LDA run on V2Ni3 (No. 139) finished: computed band gap = 0.0 eV
HSE12s run on MnPbSeTe (No. 31) (remark: not the ground state) finished: computed band gap = 0.9 eV
HISS+SOC run on Ga3PNSb (No. 8) finished: computed band gap = 0.0 eV
HSE06 run on PtRh (No. 123) finished: computed band gap = 0.0 eV
HSE12s run on Zr3S4Te2 (P3m1), -3% biaxial strain in the (0001) plane finished: computed band gap = 0.0 eV
HSE06 run on AgBiS (No. 62) finished: computed band gap = 0.6 eV
WC run on CsRbBr4 (C2/m) finished: computed band gap = 2.3 eV
rev-vdW-DF2+SOC run on TiGe (P-6m2), on the lattice of SnGe finished: computed band gap = 0.0 eV